Computed values

crystal  space group  case  theory  quadrupole coupling constant of ⁶⁷Zn [MHz]  N↑ − N↓ in the atom's Voronoi cell [electrons]
wurtzite ZnO  P63mc  Mn on Zn's site, charge +1, spin 2, about Cs symmetry, nucleus: Zn with 4 O at 1.95 to 2.00 Å, 3.32 Å from the atom with the most spin, mean of 2 alike  r²SCAN on HSE06 geometries  10.7  0.008